* orthorhombic Sc₂Hf₃ (space group Cmcm): GGA-PBEsol bulk modulus 86 GPa
* cubic Ti₂MnFe (space group Fm-3m), spin-paired calculation: r²SCAN bulk modulus 200 GPa
* orthorhombic LaMoB₄ (space group Pbam): r²SCAN bulk modulus 195 GPa
* K2Ag2PdTe3 (space group P-4m2): r²SCAN bulk modulus 29 GPa
* monoclinic Hf₂Zr₂NbC₄N (space group C2/m): r²SCAN bulk modulus 260 GPa
* orthorhombic TaNiSb₂ (space group Pnma): r²SCAN bulk modulus 133 GPa
* La6NiCu2Ge3 (space group P21/m): r²SCAN bulk modulus 54 GPa
* trigonal BaCu₂SiTe₂Se₂ (space group P3₁21): r²SCAN+rVV10 bulk modulus 49 GPa
* tetragonal Y₃GeTe₂ (space group I4/mmm): r²SCAN bulk modulus 63 GPa
* trigonal MnCoAs₂ (space group P-3m1): r²SCAN bulk modulus 112 GPa
* NbPd3Te (space group Pmmn): r²SCAN bulk modulus 48 GPa
* orthorhombic CsY₁₄Ge₁₂Te₂ (space group Immm): r²SCAN bulk modulus 64 GPa
* orthorhombic SrCaEr₆Ir₁₄Si₁₄ (space group Pmm2): r²SCAN bulk modulus 175 GPa
* monoclinic Mn₃Nb₈O₁₆ (space group Cm): r²SCAN bulk modulus 142 GPa
* orthorhombic Pd₂PtAl₆ (space group Immm): r²SCAN bulk modulus 127 GPa
* orthorhombic Mo₄TlB₄ (space group Immm): r²SCAN bulk modulus 173 GPa